Computed values

Hf2Nb2Mn6GaAl in P3m1, double counting: fixed, bands: r2scan, kelvin: 600 by r2SCAN+DMFT at 600 K with a fixed double counting, paramagnetic => paramagnet's gap by DMFT 0.0 eV
Ta₄WFe in P3̄m1, No. 164 by DFT (r2SCAN) => volume 16.5 Å³/atom
BiV₂O₅ in P2₁/c, No. 14 by r2SCAN+U => density 6.71 g/cm³, energy above competing phases 2 meV/atom
ordered Ta₀.₅Nb₀.₅Mn₂Sn in P4/mmm, No. 123, (113) slab by DFT (r2SCAN) => surface energy 1.51 J/m2
Li₇Mn₉Rh₇O₃₂ in Cm, No. 8 by r2SCAN+U => density 5.17 g/cm³, energy above competing phases 8 meV/atom
Mo₃Fe₂SiC in Fd3̄m, No. 227 by DFT (r2SCAN) => energy of formation -0.27 eV/atom
HfMnAs in Pnma, No. 62, (013) slab by DFT (r2SCAN) => work function 3.85 eV
RhIn₃ in P4₂/mnm, No. 136 by DFT (r2SCAN) => calculated band gap 0.00 eV
Ca₂CuTaO₆ in P2₁/c, No. 14 by DFT (r2SCAN) => bulk modulus 170 GPa
Ti₃TcO₈ in C222, No. 21, (110) slab by DFT (r2SCAN) => surface energy 1.08 J/m2
CuGeO3 in Pnma by r2SCAN+U+rVV10 => shear modulus 52 GPa, Young's modulus 136 GPa
Mn₇Ge₂Sb₁₆ in R3̄, No. 148 by DFT (r2SCAN) => energy of formation -0.04 eV/atom